Within r2SCAN, Ta₂MoOs (space group Fm3̄m) is found to have a density of 16.60 g/cm³, an energy above competing phases of -85 meV/atom, a cohesive energy of 7.87 eV/atom and a states at Fermi level of 0.25 per eV per atom. Within r2SCAN+rVV10, Pd₄Cu₃Sb (space group P4/mmm) is found to have a density of 10.80 g/cm³, an energy above competing phases of 29 meV/atom, a cohesive energy of 4.36 eV/atom and a states at Fermi level of 0.34 per eV per atom. Within r2SCAN, ZrTa₂N (space group P4/nmm) is found to have a density of 12.59 g/cm³, an energy above competing phases of 36 meV/atom, a cohesive energy of 7.54 eV/atom and a states at Fermi level of 0.62 per eV per atom. SrSm₂FeS₅ (space group I4/mcm) was studied in r2SCAN, where its density equals 5.05 g/cm³ and its energy above competing phases equals 59 meV/atom. PdSnSe₂ (space group Pbcm) was studied in r2SCAN, where its density equals 6.99 g/cm³, its energy above competing phases equals 83 meV/atom, its cohesive energy equals 3.47 eV/atom and its states at Fermi level equals 0.35 per eV per atom. TaMnGe (space group P6̄2m) was studied in r2SCAN, where its density equals 11.40 g/cm³, its energy above competing phases equals -33 meV/atom, its cohesive energy equals 5.33 eV/atom and its states at Fermi level equals 0.40 per eV per atom. CaAg₂Bi₂ (space group Cmcm) was studied in r2SCAN, where its density equals 8.75 g/cm³, its energy above competing phases equals 57 meV/atom, its cohesive energy equals 2.81 eV/atom and its states at Fermi level equals 0.45 per eV per atom. Si28BC3 (space group I-43m) was studied in B3LYP, where its density equals 2.42 g/cm³ and its energy above competing phases equals 240 meV/atom. Sc₂Hf₂N₃ (space group C2/m) was studied in r2SCAN, where its density equals 8.77 g/cm³, its energy above competing phases equals 71 meV/atom, its cohesive energy equals 6.82 eV/atom and its states at Fermi level equals 0.28 per eV per atom. Within r2SCAN+U+rVV10, Ni-diopside (CaNiSi₂O₆) is found to have a density of 3.85 g/cm³ and an energy above competing phases of -21 meV/atom. Within r2SCAN, Ga₄GeSb₂Se (space group I4̄) is found to have a density of 5.33 g/cm³, an energy above competing phases of 18 meV/atom and a cohesive energy of 3.13 eV/atom. Within r2SCAN, Ca3TlN (space group Pm-3m) is found to have a density of 4.73 g/cm³, an energy above competing phases of 27 meV/atom, a cohesive energy of 3.39 eV/atom and a states at Fermi level of 0.55 per eV per atom. Within r2SCAN, Ta4Nb3Co6 (space group R-3m) is found to have a density of 12.14 g/cm³, an energy above competing phases of 45 meV/atom, a cohesive energy of 6.24 eV/atom and a states at Fermi level of 0.88 per eV per atom. Hf3Cu2Ga3 (space group Cmcm) was studied in r2SCAN, where its density equals 10.94 g/cm³, its energy above competing phases equals 29 meV/atom, its cohesive energy equals 4.90 eV/atom and its states at Fermi level equals 0.41 per eV per atom. Within r2SCAN, Mn3Ni7Ge2 (space group I4/mmm) is found to have a density of 8.46 g/cm³, an energy above competing phases of 25 meV/atom, a cohesive energy of 4.43 eV/atom and a states at Fermi level of 0.42 per eV per atom. Zr₂CdIn (space group Cmmm) was studied in r2SCAN, where its density equals 7.86 g/cm³, its energy above competing phases equals -5 meV/atom, its cohesive energy equals 4.02 eV/atom and its states at Fermi level equals 0.69 per eV per atom. Within r2SCAN, Dy₃Ag₄Sn₄ (space group Immm) is found to have a density of 9.13 g/cm³, an energy above competing phases of 9 meV/atom and a states at Fermi level of 0.21 per eV per atom. La3ZnSi3 (space group Cmcm) was studied in r2SCAN, where its density equals 5.56 g/cm³, its energy above competing phases equals 118 meV/atom, its cohesive energy equals 4.55 eV/atom and its states at Fermi level equals 0.49 per eV per atom. Within r2SCAN+rVV10, PbFeO(BO3) (space group Pnma) is found to have a density of 6.51 g/cm³, an energy above competing phases of 15 meV/atom and a cohesive energy of 5.62 eV/atom. Within r2SCAN+rVV10, Ga₈Te₁₂Se₃ (space group C2/c) is found to have a density of 5.72 g/cm³, an energy above competing phases of -8 meV/atom and a cohesive energy of 3.13 eV/atom. Within r2SCAN+U, BiCu₄Al₇O₁₆ (space group P2/m) is found to have a density of 5.38 g/cm³ and an energy above competing phases of 140 meV/atom. Within r2SCAN, Sr₃Al₂O₆ (space group I4/mmm) is found to have a density of 4.84 g/cm³, an energy above competing phases of 44 meV/atom and a cohesive energy of 5.86 eV/atom. thortveitite-type In2Ge2O7 (space group C2/m) was studied in r2SCAN, where its density equals 5.64 g/cm³, its energy above competing phases equals 12 meV/atom and its cohesive energy equals 4.75 eV/atom. Pd13Hg3 (space group Amm2) was studied in r2SCAN, where its density equals 13.01 g/cm³, its energy above competing phases equals 26 meV/atom, its cohesive energy equals 3.52 eV/atom and its states at Fermi level equals 1.07 per eV per atom. Within r2SCAN+rVV10, In₄GeAs₂Te (space group I4̄2m) is found to have a density of 5.59 g/cm³, an energy above competing phases of 12 meV/atom and a cohesive energy of 3.18 eV/atom. Within r2SCAN, MgCN₂ (space group R3̄m) is found to have a density of 2.46 g/cm³, an energy above competing phases of -317 meV/atom and a cohesive energy of 5.48 eV/atom. SiSe (space group Pnma) was studied in r2SCAN+rVV10, where its density equals 4.06 g/cm³, its energy above competing phases equals 404 meV/atom and its cohesive energy equals 3.73 eV/atom. Within r2SCAN+rVV10, CdGa₂SnAs₄ (space group I4̄) is found to have a density of 5.56 g/cm³, an energy above competing phases of 18 meV/atom and a cohesive energy of 3.18 eV/atom. Sr₂MgN₂ (space group I4/mmm) was studied in r2SCAN, where its density equals 3.75 g/cm³, its energy above competing phases equals 142 meV/atom and its cohesive energy equals 3.61 eV/atom. Within r2SCAN+rVV10, CaInI₃ (space group Cmcm) is found to have a density of 4.59 g/cm³, an energy above competing phases of 15 meV/atom and a cohesive energy of 3.15 eV/atom. Within r2SCAN+rVV10, ZrSe₃ (space group P2₁/m) is found to have a density of 5.66 g/cm³, an energy above competing phases of -62 meV/atom and a cohesive energy of 4.76 eV/atom. Within r2SCAN+rVV10, In₂TeS₄ (space group Pnna) is found to have a density of 3.69 g/cm³, an energy above competing phases of 172 meV/atom and a cohesive energy of 3.25 eV/atom.